First-principles data

InGaZnO₄ (space group P2/m), tungsten-for-indium substitution, Ga and Zn ordered in rows, charge +1, spin 1, on the In site with 6 O at a mean 2.19 Å, about C2h symmetry, nucleus: W with 6 O at 2.02 to 2.13 Å, part of the defect and with the most spin; HSE06 (remark: transition-metal guests' couplings missed their lab check; sensitive to the k-mesh; much of the isotropic part may be the PAW potential's error; the PAW potential made test molecules' isotropic parts too large; rough, as it's sensitive to the k-mesh; the orbital term is left out, and may be large; the isotropic part lacks core polarization; in a test radical the isotropic part was over 25% off the all-electron value); ¹⁸³W A-tensor principal component with the smallest absolute value: -76.8 MHz; ¹⁸³W A-tensor principal component with the second-largest absolute value: -124 MHz; largest-magnitude principal value of the ¹⁸³W hyperfine tensor: -129 MHz